Simulation summary

formula & space group & system & method & remark & density of states within about 0.4 eV of the Fermi level [states/eV per atom] \\
\hline
ZrTi$_{3}$Nb$_{2}$N$_{6}$ & P4/mmm, #123 & uniaxially strained by +4.5% along [100], zero transverse strain & LDA & - & 0.481 \\
CoNi$_{2}$B$_{3}$ & Cmcm, #63 & - & LDA & - & 0.421 \\
Zr$_{6}$NbN$_{7}$ & R$\bar{3}$m, #166 & (0001) in-plane biaxial strain of -1.5%, no out-of-plane cell relaxation & AM05 & - & 0.315 \\
Co9S8 & Fm-3m & - & PBEsol & - & 0.397 \\
monoclinic CoSb$_{2}$ & - & uniaxially strained by +2.4% along [100], zero transverse strain & LDA & - & 0.308 \\
Y$_{3}$Pt$_{2}$Ga$_{9}$ & Immm, #71 & (100) in-plane biaxial strain of +1%, no out-of-plane cell relaxation & PBEsol & - & 0.338 \\
K2AuF4 & C2/m & started as P2/c & r²SCAN & doubtful & 0.337 \\
Hf2Zr3Ti3Si8 & Pmm2 & at 6 GPa & r²SCAN & - & 0.449 \\